DFT results

With optB86b-vdW, we obtain for double-layer WSSe with AbA BcB stacking order and S-terminated outer surfaces (planes S, W, Se, Se, W, S) (under a normal load of 8 GPa, stacking sequence read from the bottom, uppercase = anion) (remark: not checked against measurements; sensitive to the choice of valence shells) an interlayer separation measured between the facing planes of atoms of 2.721 angstrom.
Calculations on a bilayer of H-MoSTe (S-Mo-Te from the bottom) on H-MoSTe (Te-Mo-S from the bottom) in AbA BcB stacking (sites labeled bottom to top, uppercase for anions and lowercase for cations) with DFT-LDA (remark: not checked against measurements; rough, as the gap is nearly or fully closed) yield an interlayer separation measured between the facing planes of atoms of 2.778 angstrom, an electrostatic potential of the top vacuum region relative to the bottom one of -120.1 mV, a rigid-layer shear (C) mode frequency of 20.7 cm⁻¹, an interlayer breathing mode frequency in the rigid-layer approximation of 33.4 cm⁻¹, an energy splitting of the two highest occupied bands at K of 120 meV and an average electrostatic potential at the top-layer atoms relative to the bottom-layer atoms of -117.7 mV.
With optB86b-vdW, we obtain for a parallel bilayer of H-WTe2 on ZrS2 in AbC AbA stacking (registry given bottom first, anions in caps, strained to a shared lattice constant a) (remark: not checked against measurements; rough, as the gap is nearly or fully closed; sensitive to the choice of valence shells) an interlayer separation measured between the facing planes of atoms of 3.103 angstrom.
Calculations on a parallel-aligned van der Waals bilayer of WSi2N4 with an AbBcBbA bottom layer and a BcCaCcB top layer (with -2% biaxial strain applied, stacking notation starts at the bottom, capitals mark anions) with optB86b-vdW (remark: not checked against measurements) yield an interlayer separation measured between the facing planes of atoms of 2.993 angstrom, an electrostatic potential of the top vacuum region relative to the bottom one of 111.3 mV, a rigid-layer shear (C) mode frequency of 14.0 cm⁻¹, an interlayer breathing mode frequency in the rigid-layer approximation of 27.4 cm⁻¹ and an average electrostatic potential at the top-layer atoms relative to the bottom-layer atoms of 108.6 mV.
Calculations on a parallel bilayer of H-WTe2 on SnS2 in AbC AbA stacking (sites lettered from the bottom, anions in capitals, strained to a common lattice) with optB86b-vdW (remark: not checked against measurements; rough, as the gap is nearly or fully closed; sensitive to the choice of valence shells) yield an interlayer separation measured between the facing planes of atoms of 3.174 angstrom.
With rev-vdW-DF2, we obtain for SnSSe (Se-Sn-S upward) on PtSe2, AbC AcB stacked heterobilayer (registry given bottom first, anions in caps, strained to a shared lattice constant a) (remark: not checked against measurements; sensitive to the choice of valence shells) an interlayer separation measured between the facing planes of atoms of 2.926 angstrom.
Calculations on PtSSe (S-Pt-Se upward) on ZrS2, AbC AcB stacked heterobilayer (registry given bottom first, anions in caps, strained to a shared lattice constant a) with DFT-LDA (remark: not checked against measurements) yield an interlayer separation measured between the facing planes of atoms of 2.776 angstrom, an electrostatic potential of the top vacuum region relative to the bottom one of 631.7 mV, a rigid-layer shear (C) mode frequency of 18.2 cm⁻¹ and an interlayer breathing mode frequency in the rigid-layer approximation of 38.7 cm⁻¹.
Calculations on a parallel bilayer of Bi2Te3 in AbCaB CaBcA stacking (sites lettered from the bottom, anions in capitals) with rev-vdW-DF2 (remark: not checked against measurements; sensitive to the choice of valence shells) yield an interlayer separation measured between the facing planes of atoms of 2.749 angstrom.
Calculations on a parallel bilayer of GaS in AbbA BccB stacking (at +2% biaxial strain, sites lettered from the bottom, anions in capitals) with r²SCAN+rVV10 (remark: not checked against measurements) yield an interlayer separation measured between the facing planes of atoms of 3.169 angstrom, an electrostatic potential of the top vacuum region relative to the bottom one of -4.8 mV, a rigid-layer shear (C) mode frequency of 16.6 cm⁻¹, an interlayer breathing mode frequency in the rigid-layer approximation of 29.8 cm⁻¹, an average electrostatic potential at the top-layer atoms relative to the bottom-layer atoms of -5.5 mV and an electron transfer from the bottom layer to the top layer of 0.45 ×10¹² cm⁻².
With optB86b-vdW, we obtain for a bilayer of GaSe-type GaInSe2 (Se-Ga-In-Se from the bottom) on SnSe2 in AbC AccA stacking (sites lettered from the bottom, anions in capitals, strained to a common lattice) (remark: not checked against measurements; sensitive to the choice of valence shells) an interlayer separation measured between the facing planes of atoms of 3.085 angstrom.
Calculations on a bilayer of GaSe-type GaInS2 (S-In-Ga-S from the bottom) on GaSe-type GaInS2 (S-Ga-In-S from the bottom) in AbbA BaaB stacking (sites lettered from the bottom, anions in capitals) with r²SCAN+rVV10 (remark: not checked against measurements) yield an interlayer separation measured between the facing planes of atoms of 3.095 angstrom, a rigid-layer shear (C) mode frequency of 14.7 cm⁻¹ and an interlayer breathing mode frequency in the rigid-layer approximation of 28.8 cm⁻¹.
Calculations on a bilayer of GaSe-type GaInSe2 (Se-In-Ga-Se from the bottom) on GaSe-type GaInSe2 (Se-Ga-In-Se from the bottom) in AbbA BccB stacking (sites labeled bottom to top, uppercase for anions and lowercase for cations) with r²SCAN+rVV10 (remark: not checked against measurements) yield an interlayer separation measured between the facing planes of atoms of 3.196 angstrom, an electrostatic potential of the top vacuum region relative to the bottom one of -5.4 mV, a rigid-layer shear (C) mode frequency of 12.1 cm⁻¹, an interlayer breathing mode frequency in the rigid-layer approximation of 23.3 cm⁻¹, an average electrostatic potential at the top-layer atoms relative to the bottom-layer atoms of -6.0 mV and an electron transfer from the bottom layer to the top layer of 0.31 ×10¹² cm⁻².
With DFT-LDA, we obtain for an AbbA BccB-stacked parallel GaSe bilayer (under a normal load of 1 GPa, stacking sequence read from the bottom, uppercase = anion) (remark: not checked against measurements) an interlayer separation measured between the facing planes of atoms of 2.935 angstrom, an electrostatic potential of the top vacuum region relative to the bottom one of -41.3 mV, a rigid-layer shear (C) mode frequency of 17.9 cm⁻¹, an interlayer breathing mode frequency in the rigid-layer approximation of 32.2 cm⁻¹ and an average electrostatic potential at the top-layer atoms relative to the bottom-layer atoms of -43.5 mV.
Calculations on a HfSSe (S-Hf-Se from the bottom) on HfSe2 bilayer in AbC AbC stacking (registry given bottom first, anions in caps, strained to a shared lattice constant a) with r²SCAN+rVV10 (remark: not checked against measurements) yield an interlayer separation measured between the facing planes of atoms of 3.080 angstrom, an electrostatic potential of the top vacuum region relative to the bottom one of -41.2 mV, a rigid-layer shear (C) mode frequency of 14.5 cm⁻¹, an interlayer breathing mode frequency in the rigid-layer approximation of 28.0 cm⁻¹ and an electron transfer from the bottom layer to the top layer of -0.31 ×10¹² cm⁻².
With optB86b-vdW, we obtain for an AP-stacked heterobilayer of GaSe-structured AlSe over SnS2 with the AbC AccA stacking sequence (registry given bottom first, anions in caps, strained to a shared lattice constant a) (remark: not checked against measurements; sensitive to the choice of valence shells) an interlayer separation measured between the facing planes of atoms of 3.097 angstrom.
With DFT-LDA, we obtain for an AbbA BcA ZrSSe/GaSe bilayer, ZrSSe on top with its S plane facing GaSe, then Zr, then Se (registry given bottom first, anions in caps, strained to a shared lattice constant a) (remark: not checked against measurements) an interlayer separation measured between the facing planes of atoms of 2.940 angstrom, an electrostatic potential of the top vacuum region relative to the bottom one of -142.0 mV, a rigid-layer shear (C) mode frequency of 15.8 cm⁻¹ and an interlayer breathing mode frequency in the rigid-layer approximation of 33.2 cm⁻¹.
With rev-vdW-DF2, we obtain for a bilayer of WSiGeN4 (N-Si-N-W-N-Ge-N from the bottom) on MoSi2N4 in AbBcBbA BcCaCcB stacking (registry given bottom first, anions in caps, strained to a shared lattice constant a) (remark: not checked against measurements) an interlayer separation measured between the facing planes of atoms of 2.993 angstrom, an electrostatic potential of the top vacuum region relative to the bottom one of -396.7 mV, a rigid-layer shear (C) mode frequency of 16.3 cm⁻¹ and an interlayer breathing mode frequency in the rigid-layer approximation of 29.3 cm⁻¹.
Calculations on two-layer CdBr2 with antiparallel alignment and atomic planes ordered AbC AcB from bottom to top (sites labeled bottom to top, uppercase for anions and lowercase for cations) with rev-vdW-DF2 (remark: not checked against measurements; sensitive to the choice of valence shells) yield an interlayer separation measured between the facing planes of atoms of 3.160 angstrom.
With r²SCAN+rVV10, we obtain for a bilayer of BiTeCl (Cl-Bi-Te from the bottom) on BiTeCl (Te-Bi-Cl from the bottom) in AbC AcB stacking (sites labeled bottom to top, uppercase for anions and lowercase for cations) (remark: not checked against measurements) an interlayer separation measured between the facing planes of atoms of 2.679 angstrom, an electrostatic potential of the top vacuum region relative to the bottom one of -59.7 mV, a rigid-layer shear (C) mode frequency of 15.5 cm⁻¹, an interlayer breathing mode frequency in the rigid-layer approximation of 23.4 cm⁻¹, an average electrostatic potential at the top-layer atoms relative to the bottom-layer atoms of -59.4 mV and an electron transfer from the bottom layer to the top layer of 1.10 ×10¹² cm⁻².
With optB86b-vdW, we obtain for a bilayer of WSiGeN4 (N-Si-N-W-N-Ge-N from the bottom) on WSi2N4 in AbBcBbA BaAcAaB stacking (registry given bottom first, anions in caps, strained to a shared lattice constant a) (remark: not checked against measurements) an interlayer separation measured between the facing planes of atoms of 2.867 angstrom, an electrostatic potential of the top vacuum region relative to the bottom one of -542.9 mV, a rigid-layer shear (C) mode frequency of 20.9 cm⁻¹ and an interlayer breathing mode frequency in the rigid-layer approximation of 28.3 cm⁻¹.
Calculations on a bilayer of GaSe-type GaInSe2 (Se-Ga-In-Se from the bottom) on ZrSe2 in AbC AbbA stacking (registry given bottom first, anions in caps, strained to a shared lattice constant a) with rev-vdW-DF2 (remark: not checked against measurements; sensitive to the choice of valence shells) yield an interlayer separation measured between the facing planes of atoms of 3.018 angstrom.
With rev-vdW-DF2, we obtain for AbbA BccB stacking of GaSe-type In2SSe (S-In-In-Se from the bottom) on GaSe-type In2SSe (Se-In-In-S from the bottom) (sites labeled bottom to top, uppercase for anions and lowercase for cations) (remark: not checked against measurements; sensitive to the choice of valence shells) an interlayer separation measured between the facing planes of atoms of 2.887 angstrom.
With r²SCAN+rVV10, we obtain for a SnSSe (Se-Sn-S from the bottom) on ZrS2 bilayer in AbC AbC stacking (registry given bottom first, anions in caps, strained to a shared lattice constant a) (remark: not checked against measurements) an interlayer separation measured between the facing planes of atoms of 3.098 angstrom, an electrostatic potential of the top vacuum region relative to the bottom one of -274.9 mV, a rigid-layer shear (C) mode frequency of 17.1 cm⁻¹, an interlayer breathing mode frequency in the rigid-layer approximation of 34.4 cm⁻¹ and an electron transfer from the bottom layer to the top layer of -0.75 ×10¹² cm⁻².
Calculations on a bilayer of WSiGeN4 (N-Si-N-W-N-Ge-N from the bottom) on WSiGeN4 (N-Ge-N-W-N-Si-N from the bottom) in AbBcBbA BaAcAaB stacking (sites labeled bottom to top, uppercase for anions and lowercase for cations) with optB86b-vdW (remark: not checked against measurements) yield an interlayer separation measured between the facing planes of atoms of 2.849 angstrom, a rigid-layer shear (C) mode frequency of 21.3 cm⁻¹ and an interlayer breathing mode frequency in the rigid-layer approximation of 27.4 cm⁻¹.